Simulation summary

KHgC3N3S3 in P21/m, B substituting for C (site 3 of 3), 1 in 12 | DFT (PBEsol) | net magnetic moment of the simulation cell (spin only): 1 μB | largest local magnetic moment (spin contribution): 0.265 μB
Sc₂VO₅ in I-4, Ga replacing vanadium (4-fold site), sublattice concentration 1/5 | r2SCAN+rVV10 | net magnetic moment of the simulation cell (spin only): 3 μB | largest local magnetic moment (spin contribution): 0.635 μB
ScInS₂ in R-3m, Cd replacing In, sublattice concentration 1/7 | DFT-LDA (remark: doubtful) | net magnetic moment of the simulation cell (spin only): 0.000 μB | largest local magnetic moment (spin contribution): 0.000 μB
chalcopyrite cadmium germanium diarsenide, Cr replacing Ge, 12.5% Cr substitution | DFT (PBEsol) | net magnetic moment of the simulation cell (spin only): 2 μB | largest local magnetic moment (spin contribution): 2.191 μB